Simulation summary

With r²SCAN, we obtain for HfZr$_{2}$Pd$_{9}$ (No. 123) a density of states at the Fermi level of 0.26 per eV per atom.
Calculations on Rh$_{3}$IrZn$_{2}$ (No. 123) with r²SCAN yield a density of states at the Fermi level of 0.82 per eV per atom.
With r²SCAN, we obtain for In$_{3}$Ga$_{3}$Sn (No. 148) a density of states at the Fermi level of 0.36 per eV per atom.
Calculations on Cs$_{2}$PdAt$_{6}$ (No. 225) with r2SCAN+rVV10 yield a density of states at the Fermi level of 0.33 per eV per atom.
Calculations on Sc$_{3}$Rh$_{2}$Au (No. 123) with r²SCAN yield a density of states at the Fermi level of 0.44 per eV per atom.
Calculations on PtIn$_{6}$Ge$_{2}$ (No. 189) with r²SCAN yield a density of states at the Fermi level of 0.40 per eV per atom.
Calculations on Sc3Fe4Si4 (Immm) with r²SCAN yield a density of states at the Fermi level of 0.62 per eV per atom.
With r²SCAN, we obtain for Pd6AuSn (C2/m) a density of states at the Fermi level of 0.58 per eV per atom.
With r2SCAN+rVV10, we obtain for PtTe$_{2}$ (No. 186) a density of states at the Fermi level of 0.30 per eV per atom.
With r²SCAN, we obtain for Cu$_{4}$AgAu$_{3}$ (No. 139) a density of states at the Fermi level of 0.28 per eV per atom.
Calculations on V3AlC (Cmcm) with r²SCAN yield a density of states at the Fermi level of 0.43 per eV per atom.
Calculations on Zr$_{2}$FeP (No. 11) with r²SCAN yield a density of states at the Fermi level of 0.52 per eV per atom.
With r²SCAN, we obtain for Hf$_{2}$MoB$_{2}$ (No. 127) a density of states at the Fermi level of 0.45 per eV per atom.
Calculations on LaHgGe (No. 12) with r²SCAN yield a density of states at the Fermi level of 0.47 per eV per atom.
With r²SCAN, we obtain for La$_{2}$AgSn$_{2}$ (No. 12) a density of states at the Fermi level of 0.36 per eV per atom.
Calculations on Ta$_{2}$NbRu$_{3}$ (No. 51) with r²SCAN yield a density of states at the Fermi level of 0.51 per eV per atom.
With r²SCAN, we obtain for Ba$_{2}$Au$_{3}$As (No. 69) a density of states at the Fermi level of 0.31 per eV per atom.
With r²SCAN, we obtain for La2Mg3Ni2Al (Cm) a density of states at the Fermi level of 0.43 per eV per atom.
Calculations on Pd6CuGa2 (P42/mnm) with r²SCAN yield a density of states at the Fermi level of 0.40 per eV per atom.
With r²SCAN, we obtain for Ca$_{4}$IrIn (No. 2) a density of states at the Fermi level of 0.41 per eV per atom.
Calculations on La3NiRh6Pt2 (R-3m) with r²SCAN yield a density of states at the Fermi level of 0.53 per eV per atom.
Calculations on Ca$_{2}$CoO$_{4}$ (No. 71) with r2SCAN+U yield a density of states at the Fermi level of 0.24 per eV per atom.
Calculations on Ti$_{4}$NiRh$_{3}$ (No. 123) with r²SCAN yield a density of states at the Fermi level of 1.17 per eV per atom.
Calculations on SrPdPt3B (P6/mmm) with r²SCAN yield a density of states at the Fermi level of 0.38 per eV per atom.
With r2SCAN+rVV10, we obtain for Sr$_{3}$ThTe$_{7}$ (No. 44) a density of states at the Fermi level of 0.27 per eV per atom.
With r²SCAN, we obtain for Y2MgZn3 (P-3m1) a density of states at the Fermi level of 0.54 per eV per atom.
Calculations on Ca$_{2}$Ni$_{4}$InAs$_{3}$ (No. 115) with r²SCAN yield a density of states at the Fermi level of 0.61 per eV per atom.
With r²SCAN, we obtain for NiPd$_{2}$Pt (No. 12) a density of states at the Fermi level of 0.87 per eV per atom.
With r²SCAN, we obtain for La$_{3}$Co$_{7}$Ni$_{2}$ (No. 166) a density of states at the Fermi level of 0.32 per eV per atom.
Calculations on V4C3 (Cmmm) with r²SCAN yield a density of states at the Fermi level of 0.61 per eV per atom.
Calculations on Ca$_{2}$Y$_{2}$Pd$_{3}$ (No. 166) with r²SCAN yield a density of states at the Fermi level of 0.81 per eV per atom.
Calculations on Ba3Ag2Sn7 (Cmmm) with r²SCAN yield a density of states at the Fermi level of 0.43 per eV per atom.